According to r²SCAN, Au3Ag3Sn2 (Pmm2) has an electronic density of states near the Fermi level (within about 0.2 eV) of 0.294 states/eV per atom.
At the GFN1-xTB (tight binding) level, 4H-Si (P63/mmc) shows a m$_e$* of 0.37 m_e. In the lab, Si (phase not stated) shows an electron mass of 0.19 m_e (lowest value of the anisotropic mass).
At the GW (G₀W₀@PBEsol) level, cubic ordered Al$_{0.75}$Ga$_{0.25}$P (P$\bar{4}$3m, cubic) ((111) biaxial strain, ε = -1.6%) shows a theoretical band gap E$_g$ of 2.06 eV.
At the MACE-MPA-0 (machine-learned potential) level, orthorhombic In$_2$GaTl$_2$Sb$_5$ (Imm2, orthorhombic) shows a B$_0$ of 41 GPa.
At the r2SCAN+rVV10 level, trigonal Co$_2$Au$_3$In$_3$ (P3m1, trigonal) shows an electronic density of states near the Fermi level (within about 0.2 eV) of 0.506 states/eV per atom, an electron spin polarization in an energy window around E$_F$ of -23.19 % and a maximum site-projected spin moment of 2.047 μ_B.
According to PBE+D3, tetragonal CuHgCl$_4$ (P$\bar{4}$m2, tetragonal) (remark: doubtful: the run may have ended in a false, metastable or unconverged electronic or spin state) has a net magnetization of 0.00 μ_B/atom.
According to PBE+D3(BJ), Ga3AlN2Sb2 (Pmm2) has a theoretical band gap E$_g$ of 0.00 eV.
According to SevenNet-0 (machine-learned potential), Zn3O4 (Fd-3m) has a longitudinal sound speed in the polycrystalline material of 5.817 km/s, a S-wave velocity of the polycrystalline material of 2.307 km/s and a Debye temperature from elastic constants of 347.9 K.
According to AM05, hexagonal ordered W$_{0.25}$Mo$_{0.75}$C (P6$_3$/mmc, hexagonal) has an electronic density of states near the Fermi level (within about 0.4 eV) of 0.342 states/eV per atom.
At the PBE+U level, orthorhombic Gd$_3$Ni$_3$Sb$_4$ (Fdd2, orthorhombic) shows a volume of 21.8 Å³ per atom.
According to GGA-PBE, a free-standing 2D crystal of zirconium nitride bromide has a ⟨d$_{NN}$⟩ of 2.361 Å, a z$_{max}$ − z$_{min}$ of the atomic positions of 5.972 Å, an a-axis lattice constant of 3.626 Å, a lattice constant b of 4.139 Å and a ⟨d⟩ from the Zr site to its 4 NNs of 2.154 Å.
According to GGA-PBE, tetragonal FeCoPdB (I$\bar{4}$, tetragonal) has a net magnetization of 0.88 μ_B/atom.
According to SevenNet-0+D3(BJ) (machine-learned potential), trigonal ordered MoSe$_{1.5}$Te$_{0.5}$ (P3m1, trigonal) (P3m1 site ordering, fraction of unlike pairs = 24%) has a volume of 21.2 Å³ per atom.
According to MACE-MPA-0 (machine-learned potential), Mn3PO7 (R3m) has a softest optical mode frequency at q = 0 (negative if unstable) of -84.61 cm-1.
At the r2SCAN+rVV10 level, rock-salt scandium monoantimonide (Fm$\bar{3}$m, cubic) (remark: without LO-TO splitting) shows a highest phonon wavenumber at q = 0 (without LO–TO splitting) of 216 cm-1.
At the optB86b-vdW level, orthorhombic lithium gallium diselenide (Pmn2$_1$, orthorhombic) (remark: doubtful: it includes the strain energy of another functional's geometry) shows an energy relative to the I$\bar{4}$2d ordering of 76.11 meV per atom.
According to HSE06, hexagonal ordered InSe$_{0.5}$S$_{0.5}$ (P$\bar{6}$m2, hexagonal) has a theoretical band gap E$_g$ of 1.35 eV.
At the SevenNet-0 (machine-learned potential) level, cubic AuCu$_2$Ti (F$\bar{4}$3m, cubic) shows a softest optical mode frequency at q = 0 (negative if unstable) of 65.03 cm-1.
At the PET-MAD-S 1.6 (machine-learned potential) level, BaSr2Nb3O9 (P4/mmm) (-2.25% biaxial strain in the (001) plane) shows a volume of 12.9 Å³ per atom.
At the GGA-PBEsol level, a free-standing 2D crystal of TiSn$_2$S$_3$Se$_3$ (uniaxial strain of +1% parallel to the shortest primitive vector, no Poisson relaxation) (remark: doubtful) shows a vacuum work function of 5.97 eV.
At the rVV10 level, a free-standing 2D crystal of GeSb$_2$Se$_4$ (isotropic in-plane strain of +1.5%) (remark: doubtful) shows a vacuum work function of 5.81 eV.
At the GGA-PBEsol level, monoclinic ordered IrNiSi$_{0.5}$Ge$_{1.5}$ (Pm, monoclinic) (under 4 GPa pressure) (remark: doubtful: the k-mesh, or the interpolation on it, may be too coarse) shows an electronic density of states near the Fermi level (within about 0.2 eV) of 0.323 states/eV per atom.
At the PET-OMat-S (machine-learned potential) level, tetragonal CeLaCo$_2$Si$_2$ (P4mm, tetragonal) shows a volume of 19.4 Å³ per atom.
At the GGA-PBE level, AgCu5I6 (Pm) (+1.5% uniaxial strain along [010]) shows a maximum distance from I to its first-shell neighbors of 2.825 Å and a mean strain normal to the load axis of -0.495 %.